Calculations on substitutional Nb on the Hf site (Nb_Hf) in Hf2N2S [No. 164] (at the chemical potential limit most favorable to the defect) with r²SCAN with HSE06 band edges yield a formation energy with the Fermi level at midgap of 0.14 eV.
With r²SCAN with spin–orbit coupling, we obtain for Al8Mn4Sc [No. 139] a magnetocrystalline anisotropy coefficient of -0.095 MJ/m³ and a magnetic anisotropy energy (MAE) of -0.029 meV per magnetic atom.
Calculations on a vacancy on the Ba sublattice (V_Ba) in Ba2Si [No. 62] (4c site (0.02, 0.25, 0.17)) with HSE06 yield a (−/0) defect level above the top of the valence band of 0.00 eV, a (−/0) defect level below the bottom of the conduction band of 0.30 eV, a (2−/−) defect level above the top of the valence band of 0.02 eV and a (2−/−) defect level below the bottom of the conduction band of 0.28 eV.
Calculations on Ga10IrLa2 [No. 139] with r2SCAN yield a size of the Ir NMR quadrupolar coupling CQ of 106 MHz and a highest NQR transition frequency for Ir of 53.1 MHz.